At the r2SCAN+rVV10 level, the reaction Mo(MeCp)(CO)2(NO) → Mo(MeCp)(CO)(NO)* + CO (Mo(MeCp)(CO)2(NO) = dicarbonyl(methylcyclopentadienyl)(nitrosyl)molybdenum) at a full inhibitor layer of acetic acid (bound by AcOH + OH* → C2H3O2* + H2O; 3.4 per nm²) on OH-terminated amorphous SiO₂ (4.1 OH nm⁻²) (in-plane cell area 1.45 nm²) (remark: not checked against measurements; an unconfirmed saddle; one patch of a glass that a learned potential made; the slab has a lower form) shows a transition-state energy relative to the separated reactants of 1.30 eV, a transition-state energy relative to the adsorbed state of 2.04 eV and a TS energy on the inhibited surface relative to that on the uninhibited surface, each at its best site of 0.50 eV.

According to transition-state theory on r2SCAN+rVV10, the reaction MoF6 → MoF5* + F* at a full inhibitor layer of aniline (bound by aniline → C6H6N* + ½ H2; 2.7 per nm²), less one molecule per cell, on clean (110) facet of W (1.48 nm² supercell, gas pressure 10 Pa) (remark: not checked against measurements; an unconfirmed saddle; with estimated vibrations) has an activation energy of the reaction from the adsorbed state, from the local Arrhenius slope at 400 °C of 0.13 eV, a log10 of the pre-exponential factor for the reaction from the adsorbed state in s⁻¹ at 400 °C of 13.2, a log10[k(400 °C)/s⁻¹] for the adsorbed precursor state reacting of 12.2, a log10 of the rate constant of the reverse reaction in s⁻¹ at 400 °C of 12.1 and a log10(forward TOF / s⁻¹) at 400 °C, without the back reaction of 4.1.

At the rev-vdW-DF2//r2SCAN+rVV10 level, MoF6 adsorbed on aminated monoclinic HfO₂(001) with 3.8 × 10¹⁴ cm⁻² bridging NH₂ and 3.8 × 10¹⁴ cm⁻² bridging OH (in-plane cell area 1.06 nm²) (remark: not checked against measurements; includes a surface proton's move; the slab has a lower form) shows an adsorption energy of the intact molecule, negative when bound of -0.95 eV.

According to transition-state theory on rev-vdW-DF2//r2SCAN+rVV10, H2O adsorbed on a full inhibitor layer of butylphosphonic acid (bound by BuPO3H2 + OH* → PC4H10O3* + H2O; 1.4 per nm²) on amorphous WO3 with 4.1 OH per nm² (a model of tungsten's native oxide) (1.46 nm² cell, gas at 10 Pa) (remark: r2SCAN+rVV10 missed its lab check on layers' densities and losses; one patch of a glass that a learned potential made) has a log10 θeq of the intact molecule at 250 °C, neglecting reactions of -6.9.

At the transition-state theory on rev-vdW-DF2//r2SCAN+rVV10 level, H2 adsorbed on β-Si3N4(0001) with 6.0 OH and 6.0 NH per nm², carrying the product of O-H* + Mo(NMe2)4 → O-Mo(NMe2)3* + HNMe2 (1.50 nm² supercell, gas pressure 10 Pa) (remark: not checked against measurements; a bond of the adsorbed molecule is much longer than in the gas; the precursor's own reaction is doubtful; the slab has a lower form) shows a log10 θeq of the intact molecule at 250 °C, neglecting reactions of -11.8.

At the transition-state theory on optB88-vdW//r2SCAN+rVV10 level, the reaction C6H6N* + H2O → aniline + OH* at a full inhibitor layer of aniline (bound by aniline → C6H6N* + H*; 4.5 per nm²) on bare C54-TiSi2(001) (1.57 nm² cell, gas at 10 Pa) (remark: r2SCAN+rVV10 missed its lab check on layers' densities and losses; a higher saddle may lie on the way; a lower path may exist; the saddle may be that of another motion; the slab has a lower form) shows an activation energy of the reaction from the adsorbed state, from the local Arrhenius slope at 250 °C of 0.86 eV, a log10[k(250 °C)/s⁻¹] for the adsorbed precursor state reacting of 4.3, a log10 of the rate constant of the reverse reaction in s⁻¹ at 250 °C of 5.8 and a log10 of the reactive sticking probability at 250 °C of -8.1.

At the transition-state theory on rev-vdW-DF2//r2SCAN+rVV10 level, the reaction Mo(cht)(CO)3 → Mo(cht)(CO)2* + CO* (and then CO leaves to the gas; Mo(cht)(CO)3 = tricarbonyl(cycloheptatriene)molybdenum) at a full inhibitor layer of bis(dimethylamino)dimethylsilane (bound by SiMe2(NMe2)2 → SiC4H12N* + C2H6N*; 1.1 per nm²), less one molecule per cell, on bare TiN(100) surface (1.78 nm² supercell, gas pressure 10 Pa) (remark: not checked against measurements; with estimated vibrations) shows an Arrhenius activation energy for desorption of the gaseous product at 250 °C of 0.91 eV and a log10 of the first-order rate constant for desorption of the gaseous product in s⁻¹ at 250 °C of 7.0.

According to transition-state theory on rev-vdW-DF2//r2SCAN+rVV10, the reaction Ru(EtCp)2 → C14H17Ru* + H* (by C-H scission; Ru(EtCp)2 = bis(ethylcyclopentadienyl)ruthenium) at a full inhibitor layer of (tert-butyl)(dimethylamino)dimethylsilane (bound by SiMe2(tBu)(NMe2) → SiC8H20N* + ½ H2; 1.9 per nm²), less one molecule per cell, on clean (0001) facet of Ru (1.57 nm² supercell, gas pressure 10 Pa) (remark: not checked against measurements; an unconfirmed saddle; assumes that the H is carried off; the inhibitors move aside, over an unknown barrier; with estimated vibrations) has a log10 of the net turnover frequency in s⁻¹ at 150 °C, neglecting competing reactions of 4.2, a log10 of the net turnover frequency in s⁻¹ at 250 °C, neglecting competing reactions of 4.1 and a log10 of the net turnover frequency in s⁻¹ at 350 °C, neglecting competing reactions of 4.1.

At the transition-state theory on optB88-vdW//r2SCAN+rVV10 level, the reaction HfCp2Me2 → HfC11H13* + CH3* (HfCp2Me2 = bis(cyclopentadienyl)dimethylhafnium) at a full inhibitor layer of aniline (bound by aniline → C6H6N* + ½ H2; 5.4 per nm²) on clean (111) facet of Cu (1.48 nm² supercell, gas pressure 10 Pa) (remark: not checked against measurements; a surface atom is drawn up, over an unknown barrier; from a constrained structure, not a true saddle; the top may be a constrained point on the way into the layer; with estimated vibrations) shows a log10[k(250 °C)/s⁻¹] for the adsorbed precursor state reacting of -27.2.

According to optB88-vdW//r2SCAN+rVV10, the reaction O-[C4H12NSi]* + MoO2Cl2 → O-MoO2Cl* + [C4H12NSi]Cl at a full inhibitor layer of bis(dimethylamino)dimethylsilane (bound by SiMe2(NMe2)2 + H* → SiC4H12N* + C2H7N; 2.0 per nm²), less one molecule per cell, on amorphous MoO3 with 4.1 OH per nm² (a model of molybdenum's native oxide) (1.46 nm² cell) (remark: not checked against measurements; one patch of a glass that a learned potential made) has a transition-state energy relative to the separated reactants of 0.66 eV, a transition-state energy relative to the adsorbed state of 1.50 eV, a ΔE, separated reactants → adsorbed products of -0.24 eV and a ΔE_rxn (separated reactants → separated products) of 0.75 eV.

At the transition-state theory on rev-vdW-DF2//r2SCAN+rVV10 level, the reaction HfCl4 → HfCl3* + Cl* at a full inhibitor layer of pyridine (bound by pyridine → C5H4N* + ½ H2; 5.2 per nm²) on bare cubic TaN(100), distorted (1.54 nm² cell, gas at 10 Pa) (remark: not checked against measurements; from a constrained structure, not a true saddle; its electronic state is in doubt; the ideal slab's distortion is peculiar to this cell; the product can fall back, so it assumes a further step that takes 1 s; the reference layer relaxed to a lower form; the top may be a constrained point on the way into the layer; with estimated vibrations) shows a log10 of the net turnover frequency in s⁻¹ at 150 °C, neglecting competing reactions of -35.2, a log10 of the net turnover frequency in s⁻¹ at 250 °C, neglecting competing reactions of -31.2 and a log10 of the net turnover frequency in s⁻¹ at 350 °C, neglecting competing reactions of -28.5.

At the HSE06-D3(BJ)//r2SCAN+rVV10 level, the reaction O-H* + Hf(MeCp)2Me(OMe) → O-Hf(MeCp)2(OMe)* + CH4 (Hf(MeCp)2Me(OMe) = methoxo(methyl)bis(methylcyclopentadienyl)hafnium) on OH-terminated amorphous InGaZnO₄ (6.9 OH nm⁻²) (in-plane cell area 1.16 nm²) (remark: r2SCAN+rVV10 missed its lab check on barriers; one patch of a glass that a learned potential made; the slab has a lower form) shows a transition-state energy relative to the adsorbed state of 0.70 eV and a transition-state energy relative to the separated reactants of -0.95 eV.

According to RPBE//r2SCAN+rVV10, a full inhibitor layer of 1-hexene (bound by BuCHCH2 → BuCHCH2*) on clean (110) facet of Mo (1.54 nm² periodic slab, molecular surface concentration 3.3 nm⁻²) (remark: r2SCAN+rVV10 missed its lab check on layers' densities and losses; another form of the layer is likelier) has a mean reaction energy per molecule of -0.37 eV.

According to transition-state theory on rev-vdW-DF2//r2SCAN+rVV10, the reaction [C6H6N]H* + Hf(NMe2)4 → [C6H6N]Hf(NMe2)3* + HNMe2 (Hf(NMe2)4 = tetrakis(dimethylamido)hafnium) at a full inhibitor layer of aniline (bound by aniline → aniline*; 0.9 per nm²) on amorphous Al2O3 with 7.2 F per nm² (1.11 nm² cell, gas at 10 Pa) (remark: not checked against measurements; one patch of a glass that a learned potential made; the slab has a lower form; with estimated vibrations) has an Arrhenius activation energy for desorption of the gaseous product at 250 °C of 0.82 eV and a log10 of the first-order rate constant for desorption of the gaseous product in s⁻¹ at 250 °C of 8.4.

According to transition-state theory on optB88-vdW//r2SCAN+rVV10, the reaction Si-H* + RuO4 → Si-(RuO4·H)* on H-terminated Si₀.₅Ge₀.₅(100)-(2×1) (one H per dimer atom) (1.22 nm² supercell, gas pressure 10 Pa) (remark: r2SCAN+rVV10 missed its lab check on sticking probabilities; a lower, reacted state exists; one random arrangement of the alloy) has an activation energy of the reaction from the adsorbed state, from the local Arrhenius slope at 250 °C of 0.03 eV, a log10[k(250 °C)/s⁻¹] for the adsorbed precursor state reacting of 12.1, a log10 of the rate constant of the reverse reaction in s⁻¹ at 250 °C of -7.6 and a log10 of the reactive sticking probability at 250 °C of -0.1.

At the optB88-vdW//r2SCAN+rVV10 level, (cyclopentadienyl)tris(dimethylamido)hafnium adsorbed on bare NiAl(110) (0.92 nm² cell) (remark: not checked against measurements; crowded by its periodic images) shows an adsorption energy of the intact molecule, negative when bound of -1.45 eV.

At the transition-state theory on r2SCAN+rVV10 (no better than guessing on published processes) level, the initial uptake of RuO4 with no inhibitor on Cu(100), with half a layer of Cl in fourfold hollows (c(2×2)) versus amorphous SiO2 with 4.1 OH per nm² (precursor supplied at 10 Pa) (remark: this method missed its lab check on sticking probabilities; first steps on ideal surfaces, not a film's selectivity; one patch of a glass that a learned potential made; the limits are for a further step that takes 1 s or no time; the slab has a lower form; this approach missed its lab check on selectivity; uptake on Cl-covered Cu is rough) shows a lower limit of log10 of the uptake rate on chlorine-covered copper over that on SiO₂ at 150 °C of 0.8, a lower limit of log10 of the uptake rate on chlorine-covered copper over that on SiO₂ at 250 °C of 0.5, a lower limit of log10 of the uptake rate on chlorine-covered copper over that on SiO₂ at 350 °C of -0.8, an upper limit of log10 of the uptake rate on Cl-covered Cu over that on SiO₂ at 150 °C of 18.6, an upper limit of log10 of the uptake rate on Cl-covered Cu over that on SiO₂ at 250 °C of 17.3 and an upper limit of log10 of the uptake rate on Cl-covered Cu over that on SiO₂ at 350 °C of 16.4.